DFT results

r²SCAN gives a complex of a native carbon interstitial and an aluminum-on-silicon substitution (C_i–Al_Si) in 4H-silicon carbide (4H polytype, charge +3, Cs symmetry, local vibrational mode: the highest of 7 found about its light atoms, an asymmetric C-C-C stretch) (remark: further local modes may be missing) a harmonic isotope shift ν(¹³C) − ν(¹²C) for substitution of the defect C atom of -42.6 cm-1 and a harmonic isotope shift ν(¹³C) − ν(¹²C) for one C neighbor 1.32 Å from the defect's C of -15.2 cm-1. r²SCAN predicts that a complex of the fluorine interstitial and a substitutional nitrogen dopant (F_i–N_Ge) in diamond-cubic germanium in Fd-3m (at the measured lattice, charge 0, C1 but nearly Cs symmetry, local vibrational mode: the 2nd highest of 4) (remark: the structure may be metastable in r2SCAN) has an isotopic shift in harmonic frequency on replacing the defect's ¹⁴N with ¹⁵N of -18.0 cm-1.